Computed values

SrPtGa6 (P4/mmm), neutral Ga vacancy (9-fold site), 32-atom cell
functional: HSE06 hybrid DFT
density of states within about 0.4 eV of the Fermi level: 0.279 states/eV per atom

BiSc2Te (#160), neutral V_Te, 28-atom host supercell
functional: r2SCAN meta-GGA
density of states within about 0.4 eV of the Fermi level: 0.681 states/eV per atom